According to r2SCAN+rVV10, Sn(NMe2)4 adsorbed on hydroxylated monoclinic HfO2(001), with 7.6 bridging OH per nm² (coverage 0.95 per nm², intact) (remark: at best metastable, as a reacted form is lower in r2SCAN+rVV10) has a shortest bond from adsorbate N to surface Hf of 2.46 Å, a shortest bond from adsorbate Sn to surface O of 2.20 Å, an O-H(surf)···N hydrogen bond length (shortest, H···N) of 1.58 Å, a largest change in Sn-N bond length on adsorption of 0.098 Å, a largest change in C-N bond length on adsorption of 0.034 Å and a largest change in C-H bond length on adsorption of -0.013 Å.